Simulation summary

Formula; Space group; Case; Method; Remark; Result
NiSi2; Fm-3m; randomly placed F atoms on Si sites, 12.1 per 100 lattice sites, or 18% of the Si sites; PBEsol; "the lattice partly rebuilt itself on relaxing; not fully relaxed"; "RMS atomic displacement from lattice sites 0.55 Å; largest principal strain against the perfect crystal at equal volume, in any cell, uncertain by up to 2 points 2.4 %"
α-cristobalite SiO2(101) at a coverage of 4.9 NH2 nm⁻²; -; "band of the Hf-N stretch of N bonded to two C and Hf (mixed with the rock of NH2 bonded to Hf and Si; the lower in wavenumber of 2 such; one mode per cell) at the reacting site after the step N-H* + Hf(NEtMe)4 → N-Hf(NEtMe)3* + HNEtMe, computational cell 1.6 nm² in area"; r2SCAN+rVV10; "one of several forms of this termination; the product may have lower forms"; "average length of the stretching bonds 2.059 Å; Cartesian IFC between the bonded atoms in the bond direction 15.6 eV/Å²"
C_N(inner) in freestanding 1L MoSi2N4; -; -; HSE06; "a shallow level, mostly set by the cell's size; depends on the cell's size; such values missed their lab check"; "transition level ε(−1/0) measured from the VBM 0.50 eV; transition level ε(−1/0) measured down from the CBM 1.78 eV; absolute (0/-1) transition level (vacuum level = 0) -5.29 eV"
product complex of the gas-phase reaction CoCp2 + SiCl(OSiH3)3 → CoCpCl + Si(OSiH3)3(cyclo[CHCHCHCHCH]); -; "doublet; second reactant: a molecular model of a chloride; surface modeled: silica"; PBE0-D3(BJ)//ωB97X-D3(BJ); not checked against measurements; ΔH_298 with respect to the isolated reactants 49.1 kJ/mol
amorphous Ga-Zn-O with Ga:Zn = 1:1; -; Zn atom (bonded to 4 O at 1.92 to 2.14 Å), undefected host, quenched structure no. 4; HSE06 on r2SCAN geometries; "such values missed their lab check; a learned potential made the glass"; C_Q(⁶⁷Zn) 31.4 MHz
reaction Ni(iPr-dad)2* → Ni(CH3CH(CH3)NCHCHNC(CH3)CH3)(iPr-dad)* + H* on Ni(111); -; iPr-dad: 1,4-diisopropyl-1,4-diazabutadiene; rev-vdW-DF2; the barrier may be far too high, as the path may not begin at the reactant's lowest pose; "length of the breaking C-H bond in the transition state 1.44 Å; modulus of the imaginary harmonic frequency of the transition structure on a rigid slab 769 cm-1; net adsorbate charge at the transition state from Bader analysis -0.74 e; ZPE correction to the forward barrier -0.21 eV"
a-In–Ga–Zn–O with cation ratio In:Ga:Zn = 5:1:6; -; O atom (neighbours In at 2.11 Å (which has 5 O), In at 2.16 Å (5 O), In at 2.19 Å (6 O), Zn at 2.19 Å (5 O)), non-defective cell, melt-quench realization 5, spectrum broadened by 1 eV, photon energies calibrated using the experimental ZnO peak; LAK with a full core hole on r2SCAN geometries; "such values missed their lab check; a learned potential made the glass"; "O K-edge onset energy (σ = 0.25 Mb) 531.75 eV; center of gravity of the O K-edge absorption from 528 to 548 eV 538.20 eV; energy position of peak 1 of 2 in the O K-edge X-ray absorption near-edge structure 533.7 eV; position of the 2nd of 2 oxygen K-edge absorption peaks 537.5 eV"
Mo3Si; Pm-3n; Ti_i defect; optB86b-vdW on r2SCAN geometries; "not checked against measurements; it pushes an atom of Mo off its site"; dissolution energy of Ti, referenced to bulk Ti 6.19 eV
adsorbate-free Cu(111); -; "C atom (in C4H12N2Ti; bonded to 3 H and N; C-N 1.45 Å) of the adsorbed product of the step Ti(NMe2)3* → Ti(NMe2)2* + NMe2* (earlier: Ti(NMe2)4 dissociates at its bond to NMe2), adsorbate coverage of 1.14 per nm²"; PBEsol ΔSCF on r2SCAN+rVV10 geometries; "not checked against measurements; the product may have lower forms"; core-level C 1s binding-energy shift (relative to C bonded to 3 H and N in gaseous Ti(NMe2)4, a mean over 8 such atoms, after adding the adsorbate-free surface's work function) 0.01 eV
amorphous In-Ga-O with In:Ga = 2:1; -; O atom (bonded to 2 In and 1 Ga at 1.84 to 2.17 Å), undefected host, quenched structure no. 7; HSE06 on r2SCAN geometries; "such values missed their lab check; a learned potential made the glass"; ¹⁷O NMR quadrupolar coupling parameter C_Q 5.19 MHz
β-Si3N4(0001) with surface densities of 6.0 nm⁻² for NH2 and 6.0 nm⁻² for NH; -; band of the antisymmetric N-H stretch of NH2 bonded to Hf and Si (one mode per cell) at the reacting site after the step N-Hf(NH2)(NMe2)2* + NH3 → N-Hf(NH2)2(NMe2)* + HNMe2 (earlier: Hf(NMe2)4 binds at N-H and loses NMe2 as HNMe2, then NH3 replaces the grafted group's NMe2 with NH2, releasing HNMe2), computational cell 1.5 nm² in area; r2SCAN+rVV10; "such values missed their lab check in r2SCAN+rVV10; the product may have lower forms"; "ν̃_harm 3542 cm-1; 0→1 transition wavenumber (Morse oscillator estimate) 3385 cm-1; harmonic freq. (deuterated, H → D) 2606 cm-1"
monoclinic ZrO2; P21/c; Ca on Zr's site next to Cl on O's site, charge -2, spin 1/2, on the O site with 3 Zr at a mean 2.09 Å, about C1 symmetry, nucleus: Zr with 7 O at 2.07 to 2.29 Å, 3.11 Å from the atom with the most spin; PBEsol on HSE06 geometries; -; Voronoi spin population of the atom 0.173 electrons
fluorinated bixbyite Y2O3(111) with 3.1 F/nm²; -; reaction Y* + 3 F* + 3 HCOOH(g) → Y vacancy + Y(HCOO)3(g) + 3 HF(g) at a top Y atom (originally bonded to 3 O and 3 F), periodic surface cell, 1.94 nm² in area; HSE06-D3(BJ)//r2SCAN+rVV10; r2SCAN+rVV10 missed its lab check on which materials etch; overall reaction energy per removed atom 7.91 eV
the reaction SiH3CH2CHCH2* → CH2CHCH2* + SiH3* on Co/Si-terminated CoSi2(110); -; -; RPBE//rev-vdW-DF2; "the path may rise further; it probably has a faster way to split; only an estimate, as no saddle converged"; "ETS − EIS, with the adsorbed reactant as initial state 1.31 eV; apparent activation energy relative to the gas-phase reactant 0.78 eV"
AlAs; F-43m; perfect 0° (screw) dislocation, dislocation with b = 1/2⟨110⟩ lying along ⟨110⟩, lowest-lying core structure located, periodic dipole model, 19 Å between cores; HSE06 on r2SCAN geometries; this method missed its lab check; "HOMO position above bulk Ev, both cores considered, bulk bandgap 2.09 eV 0.61 eV; lowest unoccupied state above the bulk valence band maximum, over both dislocation cores, for a bulk band gap of 2.09 eV 1.95 eV"
gaseous SiH3Ph; -; name: phenylsilane; G0W0@ωB97X-D3(BJ)//ωB97X-D3(BJ); -; "binding energy of occupied level 7 counted down from the HOMO, degenerate levels counted once 13.7 eV; binding energy of occupied level 8 counted down from the HOMO, degenerate levels counted once 14.6 eV; binding energy of occupied level 9 counted down from the HOMO, degenerate levels counted once 15.4 eV; binding energy of occupied level 10 counted down from the HOMO, degenerate levels counted once 16.9 eV; binding energy of occupied level 11 counted down from the HOMO, degenerate levels counted once 18.1 eV; binding energy of occupied level 12 counted down from the HOMO, degenerate levels counted once 19.8 eV"